Computed values

* Cu(111)/InF$_{3}$(0001) interface: r2SCAN+rVV10 (remark: this method failed a lab check: work of separation) work of separation per unit area 0.717 J/m²
* Pm-3m VRh3(100) on Fm-3m NdS(100): r2SCAN+rVV10 work of separation per unit area 2.32 J/m², smallest cross-interface atomic separation 2.31 Å, junction contact potential 2.27 eV